Calculated properties

| compound | symmetry | system | method | remark | result |
|---|---|---|---|---|---|
| beta-Fe2PO5 | I41/amd | - | SCAN | doubtful | density of states within about 0.4 eV of the Fermi level 0.137 states/eV per atom |
| FeTaSe4 | P-6m2, #187 | in the ferromagnetic phase | rVV10 | - | formation energy -0.4 eV per atom |